| Formula | Symmetry | Case | Method | Maximum first-shell S–neighbour separation r_max [Å] | Average lateral strain [%] |
|---|---|---|---|---|---|
| MgCdHg4S6 | Cm | -0.8% uniaxial strain along [100] | HSE06 | 2.573 | 0.280 |